MS-B86bl gives a (11-20)-oriented surface of rhombohedral Au2SnSb [R3m] (10.3 Å thick layer) (remark: doubtful) a density of states N(E) averaged over approximately EF ± 0.2 eV of 0.380 states/eV per atom.

DFT (LDA) predicts that the (110) surface of BaPdIn [P213] (10.1 Å film) has a work function of 2.78 eV.

DFT (LDA) predicts that rhombohedral MnPt3O8 [R-3m] (remark: not the ground state) has a Hill shear modulus of 47.28 GPa, an isotropic Young's modulus in the Voigt–Reuss–Hill (VRH) scheme of 118.6 GPa, an elastic tensor component C11 of 354.5 GPa, an elastic tensor component C12 of 95.33 GPa, an elastic tensor component C13 of 29.39 GPa and an elastic tensor component C33 of 44.16 GPa.

DFT-HSE06 predicts that a N-for-O substitution (site 1 of 3) in monoclinic ScMnO3 [P21/c] (1 out of 24) (remark: not the ground state) has a computed widest gap in the density of states around EF of 2.018 eV, a computed energy gap between occupied and unoccupied states of 2.018 eV, a total magnetization of the cell of 31 Bohr magnetons and a maximum atom-resolved spin moment of 3.503 Bohr magnetons.

DFT (LDA) gives a (100)-oriented surface of monoclinic Ti2Pt3Zn [C2/m] (4.1 Å thick layer) a work function of 4.03 eV.

vdW-DF-cx predicts that a La-for-Ba substitution in cubic Ba2NbIrO6 [Fm-3m] (1 out of 6) (remark: doubtful: it includes the strain energy of another functional's geometry) has a substitutional energy of 0.57 eV.

DFT-PBEsol gives the (101) surface of Sr2Cu6As5 [I4/mmm] (8.2 Å film) (remark: doubtful: the cells may differ in a second way, such as a distortion that only some of them made, so their differences needn't come from the stated change) a density of states N(E) averaged over approximately EF ± 0.2 eV of 0.383 states/eV per atom.

HISS predicts that a (100)-oriented surface of orthorhombic AgInSe2 (11.0 Å thick layer) has an electron affinity χ of 4.50 eV.

PET-OMat-S (machine-learned potential) gives monoclinic Fe2Co5NiPd4 [Cm] a transverse acoustic velocity vT in polycrystalline form of 2.619 km/s and a θD from elastic constants of 373.3 K.

DFT-r2SCAN gives tetragonal TaAu4 [I4/mmm] a compression modulus of 168 GPa.

vdW-DF predicts that a neutral S monovacancy in monoclinic HgZn2SSe2 [Cm] (36-atom supercell, referenced to the pure elements) (remark: doubtful: it includes the strain energy of another functional's geometry) has a defect formation energy of 2.10 eV.

DFT-HSE06 predicts that trigonal ScCuS2 [P3m1] has a compression modulus of 83 GPa.

DFT-r2SCAN predicts that orthorhombic Sr4Ga12Al15Si [Imm2] has a density of states N(E) averaged over approximately EF ± 0.4 eV of 0.248 states/eV per atom.

DFT-PBEsol gives hexagonal MgCdZnSe3 [P63mc] an elastic tensor component C13 of 36.65 GPa, an elastic tensor component C33 of 92.46 GPa, an elastic tensor component C44 of 14.46 GPa, a VRH Poisson's ratio of 0.353, an aggregate compressional wave velocity VP of 4.002 km/s and a transverse acoustic velocity vT in polycrystalline form of 1.909 km/s.

DFT-PBEsol predicts that CsRbHCl [R3m] (remark: without LO-TO splitting) has a maximum zone-center phonon frequency (no LO-TO splitting) of 549 cm⁻¹.

DFT-r2SCAN predicts that a vanadium-for-Hf substitution in rhombohedral Hf6O [R-3] (1 out of 24) has a lattice parameter along the a axis of 5.522 angstrom, a length of lattice vector c of 15.21 angstrom, a mean nearest-neighbor distance dNN of the dopant site of 2.136 angstrom and a change in cell volume per atom of -1.456 %.